r2SCAN-D4/SMD//B3LYP-D4 gives the aqueous cleavage of the In-O bond of In(OH)2(H2O)-OZn(OH)(H2O)2 (a cluster model of an oxide of In, Ga, Zn or Sn, such as IGZO or ITO) by F⁻ (explicit solvation by 3 extra H2O, etchant conc. 1 M, alternate mechanism to the lowest found, via initial addition of the new ligand to the metal) (remark: this method missed its lab check; rough, as a constrained structure stands in for a saddle; the metal has fewer neighbors than in many solids, so may react far more easily than its film; the metal may hold too few waters; ωB97M-V's barriers on metals are below measured ones; forms with a further bridge, which can be much lower, were left out) an overall free-energy barrier ΔG‡ (25 °C, largest climb from the reactants or any earlier minimum) of 42.1 kJ/mol.
LC-ωPBE-D3(BJ)/SMD//B3LYP-D4 gives boron–fluorine bond rupture by water in [B(OH)3–F]⁻(aq) (3 further explicit waters, in pure water, dissociative path) (remark: this method missed its lab check) an overall free-energy barrier ΔG‡ (25 °C, largest climb from the reactants or any earlier minimum) of 45.9 kJ/mol and a log10 of the pseudo-first-order Eyring rate constant per bond in s⁻¹ at 25 °C in pure water of 4.7.
ωB97M-V/C-PCM//B3LYP-D4 predicts that aqueous Si-C hydrolysis of low-k OSG (cluster model Si(OSiH3)(OH)2-CH3) (associative mechanism, in pure water, 3 extra water molecules treated explicitly) (remark: this method missed its lab check; a lower path may exist) has an overall free-energy barrier ΔG‡ (25 °C, largest climb from the reactants or any earlier minimum) of 205.2 kJ/mol and a log10 of the pseudo-first-order Eyring rate constant per bond in s⁻¹ at 25 °C in pure water of -23.2.
LC-ωPBE-D3(BJ)/SMD//B3LYP-D4 predicts that OH⁻ attack on a Sn(OH)3-OSn(OH)3 cluster representing SnO2 with Sn–O bond rupture in aqueous medium (no further explicit waters, etchant at 1 mol/L, hydrolysis) (remark: this method missed its lab check; the metal has fewer neighbors than in many solids, so may react far more easily than its film; the metal may hold too few waters; with so few waters the separated reactants lie too high, so the etchant seems too reactive; ωB97M-V's barriers on metals are below measured ones; forms with a further bridge, which can be much lower, were left out) has an overall free-energy barrier ΔG‡ (25 °C, largest climb from the reactants or any earlier minimum) of 101.1 kJ/mol and a lg(k/s⁻¹) per bond from Eyring theory at 25 °C and c(etchant) = 1 mol/L of -4.9.
r2SCAN-D4/SMD//B3LYP-D4 gives the aqueous cleavage of the Ge-Ge bond of Ge(GeH3)2(OH)-GeH3 (a cluster model of germanium) by water (3 further explicit waters, in pure water, an alternative to the lowest path found, direct path with no adduct) (remark: this method missed its lab check; the vibrations don't confirm a saddle; ωB97M-V's barriers for Ge and SiGe are far above those from measured etch rates) an overall free-energy barrier ΔG‡ (25 °C, largest climb from the reactants or any earlier minimum) of 138.6 kJ/mol.
ωB97M-V/C-PCM//B3LYP-D4 predicts that the reaction in water in which H2O2 oxidizes the Si–C bond of Si(OH)3-CH3 (a molecular model of an organosilicate low-k material) (3 more waters included explicitly, 1 mol dm⁻³ etchant, oxidation proceeds stepwise) (remark: this method missed its lab check; probably too high, as this functional overestimates saddles with a long O-O bond) has an overall free-energy barrier ΔG‡ (25 °C, largest climb from the reactants or any earlier minimum) of 175.6 kJ/mol and a lg(k/s⁻¹) per bond from Eyring theory at 25 °C and c(etchant) = 1 mol/L of -18.0.
r2SCAN-D4/SMD//B3LYP-D4 predicts that the aqueous cleavage of the Si-O bond of Si(OH)3-OSi(OH)3 (a cluster model of SiO2) by F⁻ (6 further explicit waters, etchant at 1 mol/L, associative path) (remark: this method missed its lab check) has an overall free-energy barrier ΔG‡ (25 °C, largest climb from the reactants or any earlier minimum) of 59.5 kJ/mol and a lg(k/s⁻¹) per bond from Eyring theory at 25 °C and c(etchant) = 1 mol/L of 2.4.
PBE0-D3(BJ)/SMD//B3LYP-D4 predicts that Si nitride Si-N bond cleavage by F⁻ (SiF3-NHSiH3 cluster, water as solvent) (with 3 extra explicit water molecules and 1 M etchant, via an associative route other than the lowest route identified) (remark: this method missed its lab check; ωB97M-V's Si-N barriers are far below those from measured etch rates) has an overall free-energy barrier ΔG‡ (25 °C, largest climb from the reactants or any earlier minimum) of 57.6 kJ/mol.